{"compound": "ordered MgHf0.5Zr0.5Rh2", "space_group": "P4/mmm", "method": "PET-MAD-S 1.6 (machine-learned potential)", "shear modulus (Hill average) [GPa]": 69.90, "Young's modulus (Hill average) [GPa]": 182.7, "elastic constant C11 [GPa]": 255.0, "elastic constant C12 [GPa]": 98.54, "elastic constant C13 [GPa]": 119.3, "elastic constant C33 [GPa]": 236.2}
{"compound": "ReFe4", "space_group": "I4/mmm", "method": "PET-OMat-S (machine-learned potential)", "lowest optical phonon at the zone centre (negative if imaginary) [cm⁻¹]": 135.8}